Computed values

ZnN₆ (space group C2) was studied in GLLB-SC, where its calculated smallest direct gap equals 5.782 eV.
Within r2SCAN+rVV10, monoclinic InTaO₄ is found to have a mean electron mass of 1.05 m_e.
Sc₆Bi₂SbTe₃ (space group C2/m) (biaxially strained by -1.5% in the (001) plane) was studied in r2SCAN meta-GGA, where its density of states within about 0.4 eV of the Fermi level equals 0.554 states/eV per atom, its energy relative to the unstrained cell equals 3.697 meV/atom and its mean in-plane stress, positive in tension equals -1.518 GPa.
Within r2SCAN meta-GGA, Pd₂Si₅GeP₄ (space group P1) (uniaxial strain ∥ [010]: -4.5%) is found to have a volume of 17.1 Å³/atom.
Mo₃S₅Se (space group R3) was studied in mBEEF, where its calculated band gap equals 0.72 eV.
LaSiBi₂ (space group P4/mmm) was studied in PET-OMat-S (machine-learned potential), where its energy of formation equals -0.28 eV/atom.
PoSe₂ (space group R-3m) (uniaxial strain ∥ [1-100]: +1%) was studied in DFT-LDA, where its energy relative to the unstrained cell equals 0.442 meV/atom and its uniaxial stress, positive in tension equals 0.508 GPa.
Within WC, CoAsS (space group P2/m) is found to have a density of states within about 0.2 eV of the Fermi level of 0.491 states/eV per atom.